Calculated properties

Ca2GaSi3 [R3m]; DFT (r2SCAN); calculated band gap: 0.00 eV
Cs1 Ga7 [No. 166]; r²SCAN+rVV10; ρ: 5.71 g/cm3; signed distance to the hull of all other phases (positive above): -42 meV/atom; cohesion energy: 2.92 eV atom⁻¹; density of states at the Fermi level: 0.22 per eV per atom
Be1 C1 Ti1 [No. 194]; DFT (r2SCAN); ρ: 4.42 g/cm3; signed distance to the hull of all other phases (positive above): 57 meV/atom; cohesion energy: 5.99 eV atom⁻¹; density of states at the Fermi level: 0.15 per eV per atom
Cl2 Cu1 In1 [No. 119]; hybrid DFT (HSE06); calculated lowest direct bandgap: 2.70 eV
ordered Hf₀.₅Ti₀.₅S₂ [No. 164]; r²SCAN+D4; ρ: 4.63 g/cm3; signed distance to the hull of all other phases (positive above): 24 meV/atom
orthorhombic ZnGeN2 [Pna21]; r²SCAN+rVV10; ρ: 6.12 g/cm3; signed distance to the hull of all other phases (positive above): -235 meV/atom; cohesion energy: 4.23 eV atom⁻¹
Cu1 Se3 Sr1 Y1 [No. 63]; DFT (r2SCAN); conduction-band density of states effective mass: 0.72 m0; minimum directional electron effective mass: 0.36 m0; effective electron mass mn* in the direction of largest mass: 1.05 m0; vertical energy gap from the conduction band edge to the next band up: 0.59 eV; hole density-of-states effective mass: 1.15 m0; effective hole mass mh* along the direction of smallest mass: 0.60 m0
La6 O12 W1 [No. 148]; hybrid DFT (HSE06); calculated band gap: 4.59 eV